DFT results

Q: What does Boltzmann equation in r2SCAN give for Mg$_{2}$ZnO$_{3}$ [P$\bar{3}$m1, No. 164] (temperature: 300, grain: 20)?
A: The mean lattice thermal conductivity at 300 K by the Boltzmann equation in r2SCAN is 12.28 W/(m K), the lattice thermal conductivity in its worst direction at 300 K by the Boltzmann equation in r2SCAN is 8.75 W/(m K), the ratio of the best direction's lattice thermal conductivity to the worst's at 300 K by the Boltzmann equation in r2SCAN is 1.61, the mean width of the phonons, as a share of their frequency, at 300 K by the Boltzmann equation in r2SCAN is 1.96 %, the share of the lattice thermal conductivity that is tunnelling between modes at 300 K by the Boltzmann equation in r2SCAN is 4.05 % and the mean lattice thermal conductivity in r2SCAN at 300 K in grains of 20 nm is 6.4 W/(m K).

Q: What does r2SCAN+U give for a (100)-oriented LiFe$_{2}$F$_{7}$ surface [P2$_{1}$/c, No. 14]?
A: The ionization energy is 9.21 eV.

Task: estimate the r2SCAN result for La3AlTiTe7 [P63] (remark: the magnetic order is undecided).
Answer: net moment 0.17 μB/atom

Q: What does HSE06 give for MgGa$_{2}$Al$_{4}$SiN$_{8}$ [Pm, No. 6]?
A: The calculated band gap is 4.39 eV.

Q: What does r2SCAN+U give for PbCu$_{2}$O$_{2}$ [C2/c, No. 15] (temperature: 300)?
A: The lattice thermal conductivity along c at 300 K by the Boltzmann equation in r2SCAN+U is 2.36 W/(m K).

Task: estimate the r2SCAN+rVV10, for the best-conducting or the mean polarisation result for Zr$_{2}$AlSi [Amm2, No. 38] (remark: above a zero of ε1 at 1.08 eV that is too damped to count).
Answer: energy of the lowest plasmon for the best-conducting or the mean polarisation 16.93 eV

Q: What does Boltzmann equation in the hybrid HSE06 give for BaSnIr$_{2}$O$_{6}$ [R$\bar{3}$, No. 148] (temperature: 300)?
A: The mean lattice thermal conductivity at 300 K by the Boltzmann equation in HSE06 is 16.63 W/(m K), the lattice thermal conductivity in HSE06 at 300 K in the worst direction is 4.25 W/(m K), the ratio of the lattice thermal conductivity in HSE06 at 300 K in the best direction to that in the worst is 5.4, the mean width of the phonons, as a share of their frequency, in HSE06 at 300 K is 0.7 % and the share of the lattice thermal conductivity that is tunnelling between modes at 300 K by the Boltzmann equation in HSE06 is 1.27 %.

Task: estimate the r2SCAN result for the (11-20) surface of NaGa3SnP4 [P3m1].
Answer: surface energy 0.94 J/m2

Task: estimate the r2SCAN+rVV10 result for LiMg6Ga2AlTe9 [Cm] (gap: HSE06, wavelength: 589, thickness: 500).
Answer: calculated Kane energy of the transition across the least direct gap 0.53 eV

Q: What does r2SCAN+rVV10 give for ThGe$_{4}$S$_{6}$ [P$\bar{1}$, No. 2]?
A: The net moment is 0.00 μB/atom.

Task: estimate the strained cells' stresses (r2SCAN) result for Cu3Au3Nb2Se8 [R3m] (temperature: 600, bands: hse06, carriers: holes, doping: 19).
Answer: longitudinal modulus, as AMSET was given it 61 GPa

Task: estimate the Boltzmann equation in r2SCAN result for Cu$_{4}$Be$_{10}$AuGa$_{5}$S$_{20}$ [I$\bar{4}$, No. 82] (temperature: 300).
Answer: mean width of the phonons, as a share of their frequency, in r2SCAN at 300 K 1.4 %

Q: What does PBEsol give for Ta$_{9}$C$_{5}$ [R$\bar{3}$m, No. 166]?
A: The bulk modulus is 275 GPa.

Task: estimate the HSEsol, of the electrons alone, at long wavelengths result for hexagonal ZnTe [P6$_{3}$mc, No. 186].
Answer: birefringence 0.026 and refractive index 2.705
In experiments on ZnTe (F-43m), the refractive index is 2.98 (visible).

Q: What does r2SCAN give for PbLaBi$_{3}$Nb$_{2}$O$_{11}$Te [C2/m, No. 12]?
A: The bulk modulus is 87 GPa.

Task: estimate the phonons at Γ and the response to a field (r2SCAN+rVV10) result for Sr$_{4}$BiAsO [I4mm, No. 107].
Answer: static permittivity, as AMSET was given it 18.6 and polar phonon's effective energy 23 meV

Task: estimate the r2SCAN result for MgHg$_{3}$As$_{16}$ [P1, No. 1] (temperature: 600, carriers: electrons, doping: 19).
Answer: mobility of electrons at 600 K by AMSET along the second-best axis 36 cm²/(V s), share of polar phonons in the pure crystal's scattering of electrons at 600 K 94 %, rate at which polar phonons scatter electrons in the pure crystal at 600 K 77.3 per ps, mobility with 10¹⁹ electrons per cm³ at 600 K by AMSET 34 cm²/(V s), conductivity with 10¹⁹ electrons per cm³ at 600 K by AMSET 54 S/cm and peak power factor with electrons at 600 K by AMSET along the best axis 16.5 μW/(cm K²)

Q: What does HSE06 give for Ca3Ta2Nb4O12 [Pmm2]?
A: The calculated least direct gap is 2.22 eV.

Q: What does r2SCAN give for a (103)-oriented MnCo$_{3}$ surface [P4/mmm, No. 123]?
A: The surface energy is 2.50 J/m2.

Task: estimate the the Bethe-Salpeter equation for an X-ray absorption spectrum (on r2SCAN's bands) result for SF$_{4}$ [Fdd2, No. 43].
Answer: cross-section at the first peak of the S K edge by the Bethe-Salpeter equation 0.72 Mb

Task: estimate the r2SCAN result for TlCuZrSe3 [Cmcm].
Answer: net moment 0.00 μB/atom

Q: What does a switching path (energies and Berry phases in r2SCAN) give for Li$_{6}$Zn$_{2}$Ta$_{5}$Sb$_{5}$O$_{30}$ [P1, No. 1]?
A: The ideal switching field is 6.1 MV/cm.

Task: estimate the r2SCAN result for NbRu$_{4}$Ga$_{3}$ [Im$\bar{3}$m, No. 229] (spin-orbit: if heavy).
Answer: phonon-limited resistivity at 300 K along the best direction in r2SCAN, with any correction for spin-orbit coupling 10.63 μΩ cm, ratio of the highest to the lowest resistivity by direction in r2SCAN, with any correction for spin-orbit coupling 1.00, phonon-limited resistivity at 77 K by Ziman's formula in r2SCAN, with any correction for spin-orbit coupling 1.51 μΩ cm, rise of the phonon-limited resistivity with temperature at 300 K in r2SCAN, with any correction for spin-orbit coupling 0.366 % per K, Drude lifetime of the electrons at 300 K in r2SCAN, with any correction for spin-orbit coupling 20.7 fs and plasma energy in r2SCAN, with any correction for spin-orbit coupling 4.72 eV

Task: estimate the r2SCAN+rVV10 result for FeHf4S8 [F-43m].
Answer: net moment 0.00 μB/atom

Q: What does r2SCAN+rVV10, without spin-orbit coupling, over all directions give for orthorhombic BiSbSe$_{3}$?
A: The mean electron mass is 0.43 m_e.

Task: estimate the an independent-particle absorption spectrum (r2SCAN, shifted to HSE06's gap) result for TiO2 [Pbcn].
Answer: calculated height of the onset of absorption above the band gap 0.30 eV, birefringence at 589 nm 0.103 and refractive index at 589 nm 2.55
When TiO2 (phase not stated) is measured, the refractive index is 2.584 (single crystal). When TiO2 (rutile, P42/mnm) is measured, the size of the birefringence is 0.287 (at 589 nm).

Task: estimate the HSE06 result for BaLa2GeTe2 [P-3m1].
Answer: energy of formation -1.64 eV/atom

Q: What does r2SCAN+rVV10 give for KAcS$_{2}$ [P6$_{3}$/mmc, No. 194]?
A: The bulk modulus is 38 GPa.

Q: What does r2SCAN+U give for Mn$_{2}$HfO$_{6}$ [P$\bar{3}$1m, No. 162] (temperature: 300)?
A: The share of the heat-carrying phonons' scattering that is by four-phonon collisions at 300 K by the Boltzmann equation in r2SCAN+U is 4.0 % and the free path beyond which half of the heat is carried at 300 K by the Boltzmann equation in r2SCAN+U is 107.9 nm.

Task: estimate the r2SCAN result for Ta$_{2}$Zn$_{3}$Al$_{14}$Ge [P4/nmm, No. 129].
Answer: bulk modulus 104 GPa

Q: What does r2SCAN give for the (110) surface of BaCdTe2 [P21/c]?
A: The ionization energy is 4.35 eV.

Task: estimate the PBEsol result for La$_{2}$ZnGeC$_{6}$ [P$\bar{6}$m2, No. 187].
Answer: bulk modulus 135 GPa